compound	system	functional	remark	quadrupole coupling C_Q of ¹⁷O [MHz]
low-density a-InGaZnO4 (ρ = 5.53 g/cm³)	O atom (bonded to 1 In and 2 Ga; to 2 Ga and 1 Zn without the defect; 3.45 Å from the defect) at interstitial H (charge -1; as a hydroxyl; nearest metals Ga at 2.2 Å, Zn at 2.4 Å, In at 2.7 Å, Ga at 2.8 Å and Zn at 2.9 Å)	LAK on r2SCAN geometries	such values missed their lab check; a learned potential made the glass; metals trap two of the electrons, and in HSE06 such forms are almost never as stable as charge +1; includes a lasting rearrangement of the glass; the sign means little, as η is near 1	-4.95